Simulation summary

Compound	System	Theory	Bader charge of the reacting Cl atom at the transition state [e]	Bader charge of the reacting Si atom at the transition state [e]
alpha-cristobalite SiO<sub>2</sub> (101) surface, single silanol coverage 4.9 /nm²	reaction O-SbCl2* + Sb(SiMe3)3 → O-SbCl(Sb(SiMe3)2)* + SiMe3Cl (ligand swap with a co-reactant; following O-H* + SbCl3 → O-SbCl2* + HCl; the grafted Sb is bonded to one O of the surface), 1.63 nm² cell	r2SCAN+rVV10	-0.72	2.67